Computed values

## Cs3RbRhO4 [Cm], +3.6% shear strain between [010] and [100]
M08-HX results
calculated energy gap: 5.08 eV

## ScAg5 [C2/m]
HISS+SOC results
density of states within about 0.2 eV of the Fermi energy: 0.369 states/eV per atom

## Rb2KCu3Sb2 [R-3m]
MACE-MPA-0 (machine-learned potential) results
Voigt–Reuss–Hill shear modulus: 6.00 GPa
VRH Young's modulus: 16.42 GPa
elastic modulus C11: 30.89 GPa
elastic modulus C12: 13.13 GPa
elastic modulus C13: 15.41 GPa
elastic modulus C33: 38.79 GPa

## Sr2GaNbO6 [I4/m]
DFT-PBEsol results
remark: doubtful: two programs disagree under PBEsol
harmonic mean of the directional hole effective masses: 1.531 m₀